MnNi2Ga [P4/mmm] | SevenNet-0 (machine-learned potential) (remark: doubtful: it relaxed to a cell whose proportions differ from the given one's by over 8%) | V/N: 12.1 Å^3/atom